First-principles data

- interstitial O in amorphous In-Zn oxide (In:Zn = 1:5), at a site where it rests at charge 0 as a peroxide ion, with O bonded to In at 2.16 Å, In at 2.21 Å, and O bonded to Zn at 1.97 Å, Zn at 2.00 Å: DFT (r2SCAN) (remark: a learned potential made the glass; not checked against measurements, and a related check on crystals missed; one site in one model) (0/2−) defect level above the top of the valence band 0.25 eV
- two-atom system of uncharged Ti and Nb in free space, lowest electronic state found, spin-unrestricted: scalar-relativistic r2SCAN expectation value of the total spin-squared operator S² at r = 0.25 Å 3.76, expectation value of the total spin-squared operator S² at r = 0.3 Å 3.76, expectation value of the total spin-squared operator S² at r = 0.35 Å 8.75, expectation value of the total spin-squared operator S² at r = 0.4 Å 8.75, expectation value of the total spin-squared operator S² at r = 0.45 Å 0.76, expectation value of the total spin-squared operator S² at r = 0.5 Å 0.76
- gaseous IrF4, name: iridium tetrafluoride: r2SCAN-D4//ωB97X-D3(BJ) (remark: not checked against measurements) VIE 12.05 eV, EA_vert 3.47 eV, EA (adiabatic) 3.83 eV, negative-ion vertical detachment energy 4.08 eV
- TiN [Fm-3m, #225], brittle cleavage parallel to the (111) crystallographic plane, cut between atomic planes 1.22 Å apart, with N outermost on one side and Ti on the other: RPBE on rescaled r2SCAN geometries (remark: not checked against measurements) relaxed W_sep (1×1 cell, total for the two surfaces) 5.97 J m-2, rigid decohesion energy (sum over both surfaces, no relaxation) 8.98 J m-2, ideal cleavage strength (rigid separation, estimated at the opening where the r2SCAN stress peaks) 58.7 GPa
- layered hexagonal (held flat) GaN with Y on 8.33% of the cation sites, clamped to the wurtzite phase's (0001) plane at +1% biaxial strain, one quasi-random Ga44Y4N48 cell: DFT-LDA (remark: not checked against measurements) relative energy with respect to the wurtzite film 457.3 meV per formula unit
- C [Fd-3m], interstitial Cl, charge -1: HSE06 (partly with r2SCAN force constants) + T-matrix (remark: not checked against measurements; from a small supercell, whose images affect the defect strongly) phonon frequency at the scattering resonance 7.8 THz
- non-crystalline HfO2 with 6.7 surface OH groups per square nanometer, reaction OH* + toluidine → C7H8N* + H2O (toluidine = p-toluidine), 1.19 nm² cell: ωB97M-V//r2SCAN+rVV10 (remark: r2SCAN+rVV10 missed its lab check on barriers; one patch of a glass that a learned potential made) activation barrier from the adsorbed state 1.24 eV, energy of the transition state with respect to the separated reactants -0.42 eV
- NbN [P-6m2], H trapped at a vacancy of N, H next to 6 Nb and 2 N, including the vacancy's formation, H taken from H2 gas, removed N referred to the pure element: PBEsol on rescaled r2SCAN geometries (remark: not checked against measurements) solution energy without ZPE correction 4.63 eV, heat of solution with the ZPE correction calculated in r2SCAN 4.63 eV
- polar orthorhombic (Pca21) Hf0.5Zr0.5O2 with Sb on 6.25% of the cation sites and compensating vacancies on 1.56% of the O sites, stress-free, one quasi-random Hf15Zr15Sb2O63 cell, uniform polarization reversal through the tetragonal structure: r2SCAN+rVV10 (remark: this method missed its lab check; the tetragonal structure is distorted; real films switch at far lower fields) intrinsic coercive field for forward switching, from the steepest slope of the energy path 19.7 MV/cm, intrinsic coercive field from the maximum slope of the switching path, backward 7.1 MV/cm
- reaction Ir(CH3C(O)CHC(CH2)O)(CO)2* → Ir(CO)2* + CH3C(O)CHC(CH2)O* on Si-terminated IrSi(011) (axes b < a < c): rev-vdW-DF2 Ir-O bond length in the transition state (breaking bond) 2.89 Å, abs(ν_imag) at the TS, rigid slab 36 cm^-1, net charge on the adsorbate at the saddle point (Bader partitioning) -1.60 e, ZPE correction to the forward barrier -0.01 eV
- rutile-structured TiO2, (110) film clamped to the lattice of RhO2, space group Cmm2, the ideal rutile cell's axes a ≤ b, single domain at 0 K and fixed strain: DFT (PBEsol) (remark: the same calculation in r2SCAN+rVV10 missed its lab check; the cell is polar, so this may be a frozen ferroelectric's response; undoped rutile TiO2 comes out much too soft) mean static relative permittivity 113, static dielectric constant εs normal to the film plane 172, static dielectric constant along a 128, total (electronic + ionic) dielectric constant along b 128, total (ionic + electronic) dielectric constant in the c direction 85.1
- the transition state of the gas-phase silylation Ru(acac)2(CO)2 + Si2H6 → Ru(SiH3)(acac)(CO)2 + SiH3OC(CH3)(CHC(CH3)(O)), singlet path; acac: acetylacetonate: ωB97X-D3(BJ) r(Ru–O) for the bond being broken 2.05 Å, Mayer bond order (MBO) of the Ru–O bond being broken 0.92, r_Si–Si (bond being broken) 2.68 Å, MBO of the breaking Si–Si bond 0.37, forming Ru–Si bond length 2.46 Å, Mayer bond order between the bond-forming Ru and Si atoms 0.64
- w-Al0.83Sc0.17N:La with La at 12.5% of cation sites, stress-free, one quasi-random Al34Sc8La6N48 cell: DFT (PBEsol) longitudinal bulk acoustic wave velocity along the c axis, open circuit 7.92 km/s
- the aqueous cleavage of the Ga-P bond of Ga(OH)2(H2O)-PH2 (a cluster model of GaP) by H3PO4, 3 further explicit waters, etchant at 1 mol/L, a path on which the metal first binds the new group: r2SCAN-D4/SMD//B3LYP-D4 (remark: this method missed its lab check; in ωB97M-V/SMD it lies below a neighboring minimum, so is no barrier from that side; includes the metal's uptake of water; the metal may hold too few waters) Gibbs free energy of TS3 (Ga-P bond cleavage) relative to the separated reactants at 25 °C -31.9 kJ/mol
- low-density non-crystalline SiO2, one triplet O2 molecule, at one cell's lowest site, centred 3.13 Å from the nearest atom of the undisturbed glass, closest contact O to O 3.13 Å, at rest: r2SCAN+rVV10 (remark: the glass is a bond-switching model; the search can miss sites where the gas takes an electron or reacts) highest harmonic frequency of the guest (host atoms fixed) 1640 cm^-1, 2nd highest harmonic eigenfrequency of the guest with the glass immobilised 70 cm^-1, 3rd highest harmonic eigenfrequency of the guest with the glass immobilised 60 cm^-1, 4th highest harmonic frequency of the guest (host atoms fixed) 40 cm^-1, 5th highest harmonic frequency of the guest (host atoms fixed) 30 cm^-1
- c-In2O3, boron replacing oxygen, in the growth that favours it most, with chemical potentials relative to the elements of -2.19 eV for B and -3.07 eV for O: r2SCAN with HSE06 band edges (remark: not checked against measurements) formation energy in the +3 charge state with the Fermi level at the valence band maximum -5.14 eV